Hf2N2O(001) slab (space group C2/c, monoclinic), thickness t = 7.2 Å | DFT-LDA | ionization potential (IP) 7.4 eV
HfTaS2Se2, two-dimensional structure | GGA-PBE | vacuum work function 5.0 eV